Mg2Zn3SSe4 (Imm2, no. 44), Be_Mg defect (next to 4 Se), sublattice concentration 1/10
functional: DD-RSH-CAM
computed widest DOS gap near the Fermi level E_F: 3.491 eV
computed highest occupied to lowest unoccupied eigenvalue gap: 3.491 eV

InSb3STe5 (Cm), sheet, 1 layer
functional: r2SCAN+D3(BJ)
computed band gap: 0.60 eV

MgCu2SiTe3S (Pc, no. 7)
functional: r2SCAN
formation enthalpy: -0.44 eV per atom

W2SeTe3 (P-6m2, no. 187), vanadium atom occupying a W lattice site (site 1 of 3), sublattice concentration 1/12
functional: rVV10
computed widest DOS gap near the Fermi level E_F: 0.229 eV
computed highest occupied to lowest unoccupied eigenvalue gap: 0.000 eV

rock-salt neptunium monosulfide, S_i^{0} defect, 32-atom host supercell
functional: HSE06
net spin magnetisation per cell: 63.65 μB
largest local magnetic moment (spin contribution): 3.482 μB

BeZnTe2 (Pmc21)
functional: LDA
computed widest DOS gap near the Fermi level E_F: 1.715 eV
computed highest occupied to lowest unoccupied eigenvalue gap: 1.715 eV

Ag3Cu2 (I4/mmm, no. 139)
functional: r2SCAN
electronic DOS in a window of about ±0.2 eV centered on the Fermi energy: 0.277 states/eV per atom

PdTeO3 (P2_1/m, no. 11), ultrathin sheet, layer count 1
functional: mTASK
E_vac − E_CBM: 2.75 eV

Hf2TaAlC3 (R3m), neutral Al vacancy, 28-atom cell, from the pure elements
functional: r2SCAN+SOC
remark: doubtful: it includes the strain energy of another functional's geometry
formation enthalpy: 3.98 eV

PuPt (Cmcm, no. 63), (001) facet, 12.7 Å slab
functional: LDA
remark: doubtful: it includes the strain energy of another functional's geometry
surface energy per unit area: 1.56 J/m^2

La6CN2O3 (C2/m, no. 12), V_La^{0} defect (next to 2 C, 1 N and 3 O), 36-atom host supercell, chemical potentials taken from the elemental phases
functional: r2SCAN+D3(BJ)
formation enthalpy: 3.79 eV

AuAg8 (I4/mmm, no. 139)
functional: r2SCAN
electronic DOS in a window of about ±0.2 eV centered on the Fermi energy: 0.248 states/eV per atom